[DFT (PBEsol)] NaVF3 (Imma): theoretical bandgap = 0.19 eV
[HSE06 hybrid DFT] Pb3Mg2Se5 (R-3m, rhombohedral), under biaxial strain of +2% in the (11-20) plane, other dimensions fixed: theoretical bandgap = 0.80 eV